First-principles data

## trigonal C3 Cr1 Mo1 W1 (No. 156), neutral antisite W on the Mo sublattice (W_Mo), cell size N_atoms = 24
HISS+SOC results
remark: doubtful: the average over energy may be far from the value at the Fermi level itself, and can even change the other way
DOS within ~0.4 eV of E_F: 0.133 states/eV per atom

## orthorhombic ordered Cs0.5K0.5C (No. 62), (010) facet, 8.8 Å thick film
DFT-PBEsol results
electron affinity (EA): 0.85 eV